Calculated properties

| Compound | Space group | System | Method | Remark | Result |
|---|---|---|---|---|---|
| GaAlAs₂ | No. 156 | - | DD-RSH-CAM | - | theoretical minimum vertical band gap 1.609 eV |
| Ru₂CuAl | No. 225 | - | r2SCAN | - | density of states N(E) averaged over approximately EF ± 0.2 eV 1.171 states/eV per atom; Fermi-surface average of vF 3.696 10⁵ m/s |
| Ge₂S₃Se | No. 6 | - | r2SCAN+rVV10 | - | ΔEf -0.3 eV atom⁻¹ |
| BeCdSi₂As₄ | No. 82 | -2.25% uniaxial strain along [001] | PBEsol | - | theoretical electronic band gap 1.1 eV |
| chalcopyrite zinc silicon nitride | - | at 2.5 GPa | GW (G0W0 from r2SCAN) | - | theoretical minimum vertical band gap 4.973 eV |
| InAl₂N₃ | No. 164 | +1.6% uniaxial strain along [11-20] | SG4 | - | volume per atom 10 A^3/atom |
| SbB₃P₂As₂ | No. 156 | - | GFN1-xTB (tight binding) | without LO-TO splitting | maximum zone-center phonon frequency (no LO-TO splitting) 778 cm⁻¹ |
| Be₄IrIn | No. 216 | - | PET-OMAD-S (machine-learned potential) | - | Voigt–Reuss–Hill shear modulus 97.32 GPa; Young's modulus E in the Hill approximation 242.9 GPa; elastic stiffness c11 294.3 GPa; elastic stiffness c12 93.91 GPa; elastic stiffness c44 95.44 GPa; Poisson's ratio νH in the Hill approximation 0.248 |